Task: estimate the DFT-LDA result for a NdPt3(310) slab (Pm-3m).
Answer: γ_surf 1.80 J/m2

Q: What does DFT (r2SCAN) give for a GdRu4Sn4Sb2(103) slab (I-42m)?
A: The γ_surf is 1.37 J/m2.

Task: estimate the DFT (r2SCAN) result for a TbTiP(001) slab (P4/nmm).
Answer: γ_surf 0.96 J/m2

Q: What does DFT (r2SCAN) give for a tetragonal tungsten bronze Ba3Nb5O15(111) slab?
A: The γ_surf is 1.06 J/m2.

Q: What does DFT (r2SCAN) give for the (010) surface of AgZnGaS3 (Cm)?
A: The γ_surf is 0.41 J/m2.

Task: estimate the r²SCAN+rVV10 result for the (10-14) surface of ScNbC2 (R-3m).
Answer: γ_surf 1.80 J/m2

Task: estimate the r²SCAN+rVV10 result for a Ca2ZnP2(011) slab (Cmc21) (remark: may be polar).
Answer: γ_surf 1.05 J/m2

Q: What does DFT (r2SCAN) give for a SrMg4Ag(021) slab (Cmcm)?
A: The γ_surf is 0.70 J/m2.

Q: What does DFT (r2SCAN) give for a Zr2Be2In(01-12) slab (P-3m1) (remark: perhaps lowered by a distortion)?
A: The γ_surf is 0.23 J/m2.

Q: What does DFT (r2SCAN) give for an YAg16In15Se16S16(10-1) slab (C2)?
A: The γ_surf is 0.57 J/m2.

Q: What does DFT (r2SCAN) give for a Cu2CdGeTe3S(001) slab (Cm)?
A: The γ_surf is 0.32 J/m2.

Task: estimate the r²SCAN+rVV10 result for a Ba2CuO2Br(10-14) slab (R-3m).
Answer: γ_surf 0.50 J/m2

Task: estimate the DFT (r2SCAN) result for the (110) surface of Hf6CN2 (C2/m).
Answer: γ_surf 2.29 J/m2

Q: What does r²SCAN+U give for an inverse trirutile Mn2TeO6(211) slab (P42/mnm)?
A: The γ_surf is 0.99 J/m2.

Q: What does DFT (r2SCAN) give for a Re2B3(20-21) slab (P63/mmc)?
A: The γ_surf is 3.58 J/m2.

Task: estimate the DFT (r2SCAN) result for an ErTiGe(001) slab (P4/nmm).
Answer: γ_surf 0.88 J/m2

Q: What does vdW-DF3-opt2 give for an YAlC(150) slab (Cmcm)?
A: The γ_surf is 1.41 J/m2.

Task: estimate the DFT (r2SCAN) result for a Ca2Rh3Si5(20-1) slab (C2/c).
Answer: γ_surf 1.26 J/m2

Q: What does DFT (r2SCAN) give for a Lu3AlO6(21-34) slab (R-3)?
A: The γ_surf is 1.49 J/m2.

Q: What does DFT (r2SCAN) give for the (11-20) surface of CuIr2O6 (P321)?
A: The γ_surf is 1.57 J/m2.

Q: What does DFT (r2SCAN) give for the (110) surface of Ca2HfO4 (Pbca)?
A: The γ_surf is 1.30 J/m2.

Task: estimate the r²SCAN+rVV10 result for a BiGe3Te6(10-1) slab (P21/m) (same facet, different termination) (remark: perhaps lowered by a distortion).
Answer: γ_surf 0.31 J/m2

Task: estimate the DFT (r2SCAN) result for the (001) surface of Ta5Nb3 (P4/mmm).
Answer: γ_surf 2.52 J/m2

Task: estimate the vdW-DF3-opt2 result for an Y3C(001) slab (Immm).
Answer: γ_surf 0.94 J/m2

Q: What does DFT (r2SCAN) give for a Zr5Pb3Sn(10-10) slab (P63/mcm)?
A: The γ_surf is 1.25 J/m2.

Q: What does DFT (r2SCAN) give for a ZrTi7O16(01-2) slab (P1)?
A: The γ_surf is 1.09 J/m2.

Task: estimate the r²SCAN+rVV10 result for a ZrPtCu4(110) slab (F-43m).
Answer: γ_surf 2.35 J/m2

Task: estimate the DFT (r2SCAN) result for a Sc2Ir5GaB2(110) slab (P4/mbm) (same facet, different termination).
Answer: γ_surf 2.43 J/m2

Task: estimate the DFT (r2SCAN) result for a LiSb3O8(100) slab (C2/c).
Answer: γ_surf 1.37 J/m2

Task: estimate the DFT (r2SCAN) result for a VNi6Ge(112) slab (P4/mmm).
Answer: γ_surf 2.02 J/m2

Task: estimate the DFT (r2SCAN) result for a CaMg15Te8S8(011) slab (C2).
Answer: γ_surf 0.48 J/m2

Task: estimate the r²SCAN+D4 result for the (021) surface of AgHgBr3 (C2/m) (remark: perhaps lowered by a distortion).
Answer: γ_surf 0.15 J/m2